First-principles data

When Th3As5S (Pmmn) is calculated with DFT (r2SCAN), the formation enthalpy is -1.4 eV/atom. When Ag31Au(SO4)8Te8 (R3) is calculated with r²SCANh, the theoretical E_g (with SOC) is 1.59 eV, the ρ is 6.62 g/cm3 and the decomposition energy ΔE_d (compound minus competing phases) is 11 meV/atom. We ran DFT (r2SCAN) on Co12Al11P (C2/m) and found that its largest atomic magnetic moment is 0.73 μ_B, its saturation magnetic polarisation J_s is 0.00 T, its spin polarization ratio at the Fermi energy (absolute value) is 0.00 % and its energy gain of the FM state over the most stable alternative spin configuration is -22 meV per magnetic atom. When InAs3O9 (Cc) is calculated with DFT (r2SCAN), the shear modulus G is 26 GPa and the elastic modulus is 65 GPa. When Ba3NF3 (R-3) is calculated with r²SCAN+rVV10, the total magnetic moment per atom is 0.0 Bohr magnetons per atom. When Ac6O5I6 (Pmm2) is calculated with rev-vdW-DF2, the ρ is 7.38 g/cm3 and the decomposition energy ΔE_d (compound minus competing phases) is 16 meV/atom. We ran DFT (r2SCAN) on YSe2 (P4/nmm) and found that its Wulff-averaged surface energy is 0.45 J/m2, its flatness of the crystal's equilibrium form is 1, its elongation ratio of the Wulff shape is 1.14, its sphericity (Wulff construction) is 0.87 and its formation energy E_f of 5 nm NPs is -1.700 eV/atom. We ran DFT (r2SCAN) on the (110) wurtzite-derived BeSiN2 surface (remark: may be polar) and found that its γ_surf is 2.7 J/m2. When VCo3Si4 (R3) is calculated with DFT (r2SCAN), the shear modulus G is 109 GPa and the elastic modulus is 276 GPa. We ran DFT (r2SCAN) on the (10-110) surface of LaZr4C2N3 (R-3m) (remark: on (1 0 −1 10), with the saddle 0.39 eV below the gas) and found that its NH3 dissociation barrier starting from the gas-phase molecule at the r2SCAN level is 0.00 eV. When TiNiH3 (Cmcm) is calculated with DFT (r2SCAN), the K_0 is 164 GPa. When Na2Sr3NdCuZn4Si5 (R3m) is calculated with r²SCAN+rVV10, the shear modulus G is 35 GPa and the elastic modulus is 84 GPa. When NaMnFeO4 (P-1) is calculated with r²SCAN+U, the ρ is 3.98 g/cm3. When KNaSb(AsF6)F4 (P1) is calculated with r²SCAN+rVV10, the cell volume per atom is 15 A^3/atom. When BeThN2 (Pnma) is calculated with r²SCANh, the total magnetic moment per atom is 0.0 Bohr magnetons per atom. We ran r²SCAN+U on Tl4Ca8MnTa10NbO39 (P1) (remark: the magnetic order is undecided) and found that its total magnetic moment per atom is 0.1 Bohr magnetons per atom.